Simulation summary

crystal	symmetry	system	theory	remark	result
Cu	No. 225	ordered substitutional alloy with In occupying 1/16 of the Cu sites, charge-neutral Cu<sub>15</sub>In supercell (Im-3m)	DFT (PBEsol)	-	mean lattice parameter ⟨a⟩ (host-cell basis) 3.624 angstrom
CH<sub>3</sub>CH<sub>2</sub>O adsorbed on a (111) iridium surface already carrying 1.9 ethylcyclopentadienyl ligands per square nanometer	-	A = 1.61 nm²	rev-vdW-DF2	this method missed its lab check on clean surfaces; the clean surface's cell may differ in width	adsorption energy penalty vs. the clean surface (positive = weaker binding) 0.04 eV
outward diffusion of Si at the ferromagnetic Ni(100) surface	-	1.8 Si atoms/nm², from its most stable site 2.15 to 4.3 Å deep to that on the surface	rev-vdW-DF2	not checked against measurements; metastable, as a structure with a displaced host atom lies over 1 eV lower; the saddle leads to a state with a displaced host atom; not the effective barrier, as the route passes a lower minimum that would trap the atom	energy of the saddle point relative to the starting site, without zero-point energy 0.12 eV
Ru<sub>2</sub>Al<sub>3</sub>	No. 139	vacancy-mediated migration of germanium, Ge on an Ru site next to an Ru vacancy, the lowest-energy complex having Ge shifted to Al's site, μ limits set by elemental references or spontaneous vacancies, other phases excluded	r2SCAN meta-GGA	this method missed its lab check; an upper bound; diffusion in real samples may be far faster	diffusion activation energy at the equilibrium vacancy concentration under Ru-rich conditions 5.29 eV; diffusion activation energy at the equilibrium vacancy concentration under Al-rich conditions 3.38 eV
clean NiSi(010) (Pnma setting, b the shortest axis)	-	Cl atom (bonded to In, and to Ni of the surface) of intact adsorbed InCl3, coverage = 0.89/nm2	PBEsol ΔSCF on r2SCAN+rVV10 geometries	its lab check passed, but had no case like this; the thin slab distorts; the surface is metastable, as it has a lower form; partly dissociated, with a bond stretched by over 18%; at best metastable, as a reacted form is lower	Cl 2p3/2 binding energy (referenced to the Fermi level, calibrated to one measured line) 198.29 eV
Pt_2 cluster on W(110) with a 1/2 ML (2×1) O overlayer in threefold hollows	-	most favorable adsorption geometry found, cluster unreacted with the surface	DFT (PBEsol)	the same calculation in r2SCAN+rVV10 missed its lab check; rests on an intact structure that is metastable against reacting with the surface	binding energy per atom relative to isolated adatoms (positive = bound) 0.08 eV; binding energy of one atom to the rest of the adsorbed cluster, relative to an isolated adatom (positive if bound) 0.16 eV; E/atom above the bulk metal 0.31 eV
Cl diffusion along the coincidence interface of Ir(111) with two sheets of graphene	-	13:16 surface unit cell match, twist angle 13.9°, graphene strain -0.5% and -0.5%	RPBE+D4	the same calculation in r2SCAN missed its lab check; an idealized interface; its electronic state is unsure; its dispersion energy is unsure	energy change on segregation from the lowest-energy site in bulk Ir (negative if energetically favourable) -4.48 eV
H-capped Ge(110) (H:Ge = 1:1 in the top layer) carrying 17.7 adsorbed O per nm²	-	reaction 1/2 O2(g) → O(surface), cell area 1.36 nm²	rev-vdW-DF2//r2SCAN+rVV10	r2SCAN+rVV10 missed its lab check on metals; a rebuilt layer, which a real surface needn't reach	avg. reaction energy, zero to current coverage -2.62 eV; average ΔE of reaction over the coverage range from 8.8 per nm² to the present coverage -2.53 eV
amorphous 3:2:1 indium-gallium-zinc oxide	-	In atom (bonded to 6 O; 3.54 Å from the defect) at interstitial H (charge -1; as a hydroxyl; nearest metals Ga at 2.3 Å, Ga at 2.5 Å, In at 2.6 Å, In at 3.1 Å and In at 3.2 Å)	r2SCAN meta-GGA	not checked against measurements; a learned potential made the glass; metals trap two of the electrons, and in HSE06 such forms are almost never as stable as charge +1; includes a lasting rearrangement of the glass; without the cell's charged background, about 0.2 eV higher per unit of positive charge; with the core hole its sign may differ	initial-state chemical shift of the In 1s binding energy from its mean in the defect-free film 0.13 eV; ΔE<sub>B</sub>(In 1s, initial state) with respect to the same site in the defect-free cell -0.05 eV
silanol-terminated SiO<sub>2</sub>(101) in the α-cristobalite structure, α<sub>OH</sub> = 4.9 OH/nm² (single silanols only)	-	reaction O-Mn(C5H5)* + N2H4 → O-Mn(NHNH2)* + CpH (co-reactant's ligand exchange; following O-H* + MnCp2 → O-Mn(C5H5)* + CpH; the grafted Mn is bonded to one O and one OH of the surface), surface supercell of 1.63 nm²	HSE06-D3(BJ)//r2SCAN+rVV10	r2SCAN+rVV10 missed its lab check on barriers; the reference surface isn't in its lowest form	E<sub>a</sub> from the adsorbed state 1.10 eV; apparent barrier referenced to separated reactants 0.06 eV
aqueous cleavage of the Si-C bond of Si(OH)<sub>3</sub>-CH<sub>2</sub>F (a cluster model of a low-k film, as made or after a plasma) by HF<sub>2</sub>⁻	-	extra explicit waters: 3, etchant: 1 M, mechanism: associative	ωB97M-V/SMD//B3LYP-D4	this method missed its lab check; the change with temperature is unreliable; B3LYP-D4 and ωB97M-V disagree, so the saddle may be misplaced	Gibbs free energy barrier at 80 °C (largest rise from the reactants or any preceding minimum) 137.6 kJ mol⁻¹; log10(k<sub>Eyring</sub>/s⁻¹) per bond at 80 °C with 1 mol/L etchant -7.5
amorphous In-Ga-Zn oxide (In:Ga:Zn = 1:2:1)	-	Ga atom (with a share of the trapped electrons; neighbours O at 1.96, 1.98 and 2.01 Å; H at 1.76 Å; nearest metal Ga at 2.43 Å; 1.36 Å from the defect) at an O vacancy holding one H (charge -1; as H on metal; the missing O was bonded to 2 Ga and 1 Zn; nearest metals Ga at 1.4 Å, Ga at 2.1 Å, Zn at 2.6 Å, Ga at 2.9 Å and Ga at 3.1 Å)	r2SCAN meta-GGA	such values missed their lab check; a learned potential made the glass; it may ionize in a larger cell; metals trap two of the electrons, and in HSE06 such forms are almost never as stable as charge +1	⁷¹Ga quadrupolar coupling constant C_Q 14.3 MHz; EFG asymmetry parameter η 0.58
bridged organosilica glass (SiCOH) with 25% CH<sub>2</sub> and 75% O bridges (simulated as Si<sub>32</sub>C<sub>16</sub>O<sub>48</sub>H<sub>32</sub>)	-	reaction Si-C + HBr → Si-Br + H-C of one molecule with one Si-C bond, mean value for 3 representative bonds	PBE0-D3(BJ) on r2SCAN+rVV10 geometries	the same calculation in r2SCAN+rVV10 missed its lab check on reaction energies; the glass is a bond-switching model	energy of the product minus that of the free molecule plus the empty glass 0.25 eV
amorphous HfO<sub>2</sub> with 6.7 F atoms/nm²	-	F atom (bonded to Si, and to Hf of the surface; one of 3 alike) of intact adsorbed SiF4, coverage = 0.84/nm2	r2SCAN ΔSCF on r2SCAN+rVV10 geometries	not checked against measurements; one small patch, and a learned potential made the glass; the surface is metastable, as it has a lower form; a bond of the surface opens	chemical shift ΔE<sub>b</sub> of the fluorine 1s binding energy relative to fluorine bonded to silicon in SiF<sub>4</sub> vapour -2.71 eV; F 1s binding-energy shift excluding final-state relaxation, relative to F bound to Si in gaseous SiF<sub>4</sub> -0.53 eV; screening contribution to the F 1s binding energy shift with respect to F bound to Si in gaseous SiF<sub>4</sub> -2.18 eV
gas-phase dissociation VH(OEt)3⁻ → V(OEt)3 + H⁻	-	-	ωB97M-V//ωB97X-D3(BJ)	not checked against measurements	ΔE of dissociation at 0 K 3.00 eV
otherwise unpassivated InSb(110) surface	-	reaction PH3(g) + Cl* → PH2* + HCl(g) (exchange with a surface group; the molecule's H atom bonds to the surface group's Cl atom, and the rest of the molecule stays on the surface) at a surface In atom, H on an adjacent Sb, 1.80 nm² surface cell	transition-state theory on rev-vdW-DF2//r2SCAN+rVV10	not checked against measurements; the barrier may be largely the molecule's release from another site; the products lie above the transition state; the saddle may be that of another motion	decadic logarithm of the rate per available site in 1/s, from the gas phase over the barrier, at 1 Torr and 300 °C -1.2; decadic logarithm of the rate per available site in 1/s, from the gas phase over the barrier, at 1 Torr and 400 °C -0.5; decadic logarithm of the rate per available site in 1/s, from the gas phase over the barrier, at 1 Torr and 500 °C 0.1; log10 k (s⁻¹) for barrier crossing from the adsorbed state, 300 °C 3.6; log10 k (s⁻¹) for barrier crossing from the adsorbed state, 400 °C 5.0; log10 k (s⁻¹) for barrier crossing from the adsorbed state, 500 °C 6.1
bare θ-TaN(0001), ending in Ta	-	surface Ta atom (bonded to 3 N, and to O of the adsorbate; level with the adsorbate-free surface's top heavy atom; one of 6 alike) beside reacted RuO4 (split into Ru (on Ta) and 4 × O (on Ta)), coverage = 1.12/nm2	r2SCAN ΔSCF on r2SCAN+rVV10 geometries	its lab check passed, but had no case like this; the surface is metastable, as it has a lower form; other products may be lower	Ta 4f7/2 CLS relative to the substrate component -0.45 eV; Ta 4f7/2 initial-state shift vs. the substrate line -0.07 eV; ΔBE_final(Ta 4f7/2) vs. substrate peak -0.38 eV
amorphous In-Ga-Zn oxide (In:Ga:Zn = 4:1:1)	-	O atom (bonded to 1 In, 1 Ga and 2 Zn; 2.69 Å from the defect) at an O vacancy holding two H (charge +2; as one H on metal and a hydroxyl; the missing O was bonded to 3 In and 1 Zn; nearest metals In at 2.1 Å, In at 2.3 Å, Zn at 2.3 Å, In at 2.6 Å and Ga at 3.3 Å)	HSE06 on r2SCAN geometries	such values missed their lab check; a learned potential made the glass; the sign means little, as η is near 1	electric quadrupole coupling constant C_Q of the O-17 nucleus 2.82 MHz
tetragonal perovskite BaTiO<sub>3</sub>	-	tantalum dopant on a barium site	HSE06 hybrid DFT	the perfect host is probably unstable at 0 K; spin-orbit coupling matters here, and is left out; less sure for a partly filled d or f shell; the host's gap is unsure	E<sub>c</sub> − ε(3+/2+) 0.27 eV
β-Si3N4(0001) with 6.0 NH2 and 6.0 NH per nm²	-	O atom (in a molecule with no bond to the surface; bonded to H and O; donating an H bond to N; one of 2 alike) of intact adsorbed H2O2, coverage 0.67 per nm²	r2SCAN on r2SCAN+rVV10 geometries	-	ground-state Bader charge of O -0.69 e; spread of the O 1s initial-state shifts across like atoms (highest minus lowest) 0.15 eV
heavily cadmium-doped AlSb (F-43m, 1.1×10²¹ dopant atoms/cm³ on 6.25% of the aluminum sites)	-	periodic doping, neutral charge state, lattice vectors held at pristine r2SCAN+rVV10 values, SOC off	r2SCAN meta-GGA	not checked against measurements	distance of the Fermi level below the top of the valence band when as many holes are added to the undoped host's rigid bands 0.272 eV; N(E<sub>F</sub>) of the undoped host with rigid bands at the same hole concentration 6.2e+21 per eV per cm³
gaseous Ir(OAc)	-	name: (acetato)iridium	binary-encounter-Bethe (BEB) theory on G0W0 levels//ωB97X-D3(BJ)	not checked against measurements; a ground state's spin is unsure	peak electron-impact TICS 16.1 Å²; electron energy E<sub>max</sub> at peak ionization cross section 77 eV
the aqueous oxidation of the Ge-Si bond of GeH3-SiH3 (a cluster model of SiGe) by H2O2 with HCl	-	3 further explicit waters, etchant at 1 mol/L, its parts already together, one-step oxidation	r2SCAN-D4/SMD//B3LYP-D4	this method missed its lab check	Gibbs free energy of the reactant complex relative to the separated reactants at 25 °C 31.9 kJ mol⁻¹; ΔG<sub>TS</sub> relative to separated reactants, Ge-O formation, Si-O formation, Ge-Si scission, O-O scission and transfer of 2 H, 25 °C 107.9 kJ mol⁻¹; ΔG<sub>PC</sub> relative to isolated reactants (T = 25 °C) -399.7 kJ mol⁻¹
cubic AlAs	-	germanium dopant on an arsenic site, net charge: +1, number of unpaired electrons: 2	r2SCAN meta-GGA	rough, as its electronic state depends on the k-points	off-center displacement of Ge 0.06 angstrom